First-principles data

When MnScGaS4 in Pnma is calculated with r2SCAN, the F_vib including zero-point energy at 50 K is 39 meV/atom, the F_vib including zero-point energy at 100 K is 36 meV/atom, the F_vib including zero-point energy at 200 K is 21 meV/atom, the F_vib including zero-point energy at 298 K is -4 meV/atom, the F_vib including zero-point energy at 600 K is -123 meV/atom and the F_vib including zero-point energy at 1000 K is -340 meV/atom.

When Li3BP2O8 in P-1 is calculated with r2SCAN, the F_vib including zero-point energy at 50 K is 101 meV/atom, the F_vib including zero-point energy at 100 K is 101 meV/atom, the F_vib including zero-point energy at 200 K is 95 meV/atom, the F_vib including zero-point energy at 298 K is 85 meV/atom, the F_vib including zero-point energy at 600 K is 22 meV/atom and the F_vib including zero-point energy at 1000 K is -110 meV/atom.

We ran r2SCAN+U on LiCrCl4 in No. 74 and found that its F_vib including zero-point energy at 50 K is 39 meV/atom, its F_vib including zero-point energy at 100 K is 36 meV/atom, its F_vib including zero-point energy at 200 K is 21 meV/atom, its F_vib including zero-point energy at 298 K is -3 meV/atom, its F_vib including zero-point energy at 600 K is -121 meV/atom and its F_vib including zero-point energy at 1000 K is -336 meV/atom.

When C10H12Br2CuN4O2 in No. 2 is calculated with r2SCAN+rVV10, the F_vib including zero-point energy at 50 K is 197 meV/atom, the F_vib including zero-point energy at 100 K is 195 meV/atom, the F_vib including zero-point energy at 200 K is 188 meV/atom, the F_vib including zero-point energy at 298 K is 176 meV/atom, the F_vib including zero-point energy at 600 K is 121 meV/atom and the F_vib including zero-point energy at 1000 K is 9 meV/atom.

We ran r2SCAN on PbFCl-type strontium fluorobromide and found that its F_vib including zero-point energy at 50 K is 29 meV/atom, its F_vib including zero-point energy at 100 K is 24 meV/atom, its F_vib including zero-point energy at 200 K is 3 meV/atom, its F_vib including zero-point energy at 298 K is -29 meV/atom, its F_vib including zero-point energy at 600 K is -171 meV/atom and its F_vib including zero-point energy at 1000 K is -418 meV/atom.

We ran r2SCAN on LaAlSe2 in No. 6 and found that its F_vib including zero-point energy at 50 K is 28 meV/atom, its F_vib including zero-point energy at 100 K is 24 meV/atom, its F_vib including zero-point energy at 200 K is 3 meV/atom, its F_vib including zero-point energy at 298 K is -29 meV/atom, its F_vib including zero-point energy at 600 K is -169 meV/atom and its F_vib including zero-point energy at 1000 K is -416 meV/atom.

When NiAuF in No. 31 is calculated with r2SCAN, the F_vib including zero-point energy at 50 K is 34 meV/atom, the F_vib including zero-point energy at 100 K is 30 meV/atom, the F_vib including zero-point energy at 200 K is 10 meV/atom, the F_vib including zero-point energy at 298 K is -20 meV/atom, the F_vib including zero-point energy at 600 K is -154 meV/atom and the F_vib including zero-point energy at 1000 K is -390 meV/atom.

When A-site-ordered perovskite SrCu3Ru4O12 is calculated with r2SCAN, the F_vib including zero-point energy at 50 K is 65 meV/atom, the F_vib including zero-point energy at 100 K is 64 meV/atom, the F_vib including zero-point energy at 200 K is 57 meV/atom, the F_vib including zero-point energy at 298 K is 42 meV/atom, the F_vib including zero-point energy at 600 K is -40 meV/atom and the F_vib including zero-point energy at 1000 K is -205 meV/atom.

We ran r2SCAN on AgPdO(PO4) in P-1 and found that its F_vib including zero-point energy at 50 K is 76 meV/atom, its F_vib including zero-point energy at 100 K is 74 meV/atom, its F_vib including zero-point energy at 200 K is 63 meV/atom, its F_vib including zero-point energy at 298 K is 46 meV/atom, its F_vib including zero-point energy at 600 K is -42 meV/atom and its F_vib including zero-point energy at 1000 K is -212 meV/atom.

When Ni19Ge12 in No. 5 is calculated with r2SCAN, the F_vib including zero-point energy at 50 K is 33 meV/atom, the F_vib including zero-point energy at 100 K is 30 meV/atom, the F_vib including zero-point energy at 200 K is 12 meV/atom, the F_vib including zero-point energy at 298 K is -16 meV/atom, the F_vib including zero-point energy at 600 K is -144 meV/atom and the F_vib including zero-point energy at 1000 K is -374 meV/atom.

When Cs2CdTe2 in Ibam is calculated with r2SCAN+rVV10, the F_vib including zero-point energy at 50 K is 11 meV/atom, the F_vib including zero-point energy at 100 K is -1 meV/atom, the F_vib including zero-point energy at 200 K is -40 meV/atom, the F_vib including zero-point energy at 298 K is -91 meV/atom, the F_vib including zero-point energy at 600 K is -292 meV/atom and the F_vib including zero-point energy at 1000 K is -619 meV/atom.

When CuCrP2Se6 in C2 is calculated with r2SCAN+rVV10 (remark: At 298 K the displacement of Cu is too large for harmonic theory to hold), the F_vib including zero-point energy at 50 K is 33 meV/atom, the F_vib including zero-point energy at 100 K is 27 meV/atom, the F_vib including zero-point energy at 200 K is 4 meV/atom, the F_vib including zero-point energy at 298 K is -29 meV/atom, the F_vib including zero-point energy at 600 K is -172 meV/atom and the F_vib including zero-point energy at 1000 K is -421 meV/atom.

We ran r2SCAN+rVV10 on K2BiInI6 in No. 146 and found that its F_vib including zero-point energy at 50 K is 8 meV/atom, its F_vib including zero-point energy at 100 K is -5 meV/atom, its F_vib including zero-point energy at 200 K is -47 meV/atom, its F_vib including zero-point energy at 298 K is -101 meV/atom, its F_vib including zero-point energy at 600 K is -313 meV/atom and its F_vib including zero-point energy at 1000 K is -653 meV/atom.

We ran r2SCAN on Bi2TeO6 in P21/c and found that its F_vib including zero-point energy at 50 K is 62 meV/atom, its F_vib including zero-point energy at 100 K is 59 meV/atom, its F_vib including zero-point energy at 200 K is 46 meV/atom, its F_vib including zero-point energy at 298 K is 26 meV/atom, its F_vib including zero-point energy at 600 K is -73 meV/atom and its F_vib including zero-point energy at 1000 K is -260 meV/atom.

When BaZnV2O7 in P21/c is calculated with r2SCAN, the F_vib including zero-point energy at 50 K is 68 meV/atom, the F_vib including zero-point energy at 100 K is 66 meV/atom, the F_vib including zero-point energy at 200 K is 53 meV/atom, the F_vib including zero-point energy at 298 K is 34 meV/atom, the F_vib including zero-point energy at 600 K is -63 meV/atom and the F_vib including zero-point energy at 1000 K is -245 meV/atom.

We ran r2SCAN on Sc5Sn3 in No. 193 and found that its F_vib including zero-point energy at 50 K is 29 meV/atom, its F_vib including zero-point energy at 100 K is 26 meV/atom, its F_vib including zero-point energy at 200 K is 6 meV/atom, its F_vib including zero-point energy at 298 K is -24 meV/atom, its F_vib including zero-point energy at 600 K is -160 meV/atom and its F_vib including zero-point energy at 1000 K is -400 meV/atom.